## intermetallic Y2Cu (I4/mmm, tetragonal)
r2SCAN results
volume: 25.4 Å³/atom